| Crystal | System | Functional | Remark | Static dielectric tensor component ε11 = ε22 at constant strain (3 ∥ c) | ε33^S (static) |
|---|---|---|---|---|---|
| wurtzite AlN alloyed with Sc at 25% of the cation sites | (0001) epitaxial film, 0% biaxial strain, alloy modeled by one Al36Sc12N48 SQS | LDA | not checked against measurements | 9.39 | 12.58 |